Computed values

[SCAN] Na2BrCl (P4/mmm) (remark: doubtful: it includes the strain energy of another functional's geometry): mixing energy relative to NaBr and NaCl in the Fm-3m structure = 13.25 meV atom⁻¹